Simulation summary

tetragonal RhSiTa4 (#97) was studied in HSE12s, where its calculated VBM–CBM gap equals 0.00 eV.

Within rSCAN, Heusler Co2SnV is found to have a magnetic moment per atom of 0.75 μ_B/atom. When Co2SnV (Fm-3m) is measured, the saturation moment per atom is 0.302 μB (L2_1 Heusler).

hexagonal barium selenide (#194) was studied in DFT-LDA, where its elastic constant C33 equals 94.07 GPa, its elastic constant C44 equals 27.29 GPa, its Poisson's ratio (Hill) equals 0.282, its vL (polycrystal) equals 3.660 km s⁻¹, its vt (polycrystal) equals 2.017 km s⁻¹ and its Debye temperature ΘD from the average sound velocity equals 206.8 K.

tetragonal Co2FeInN (#123) was studied in rMGGAC, where its density of states within about 0.2 eV of the Fermi energy equals 0.592 states/eV per atom, its spin polarization ratio near the Fermi energy equals -62.78 % and its max. atomic spin moment ms equals 1.997 μ_B.

Within r2SCAN+D3(BJ), hexagonal O3PtSr (#182) (remark: doubtful: the result may have an error that comes from the set-up or the analysis) is found to have an effective mass of electrons of 1.59 m_e.

rhombohedral GaN2Y (#166) was studied in DFT (PBEsol), where its mean atomic volume equals 11.8 Å³/atom.

Within DFT-LDA, tetragonal Fe2MgMnN (#123) (remark: doubtful) is found to have a mean atomic volume of 10.2 Å³/atom.

Within DFT (PBEsol), YNi2Ge2 (I4/mmm) is found to have a heat of formation of -0.75 eV/atom.